BiOI (bismuth oxyiodide), sheet, under an in-plane biaxial strain of +1.5% by DFT-PBEsol -> hole mass (harmonic mean over directions) 0.507 m_e, energy relative to the unstrained cell 4.141 meV/atom, mean in-plane stress, positive in tension 1.704 N/m
ordered CuLuSe1.75S0.25 (Imm2, no. 44) by mBJ -> hole mass (harmonic mean over directions) 1.602 m_e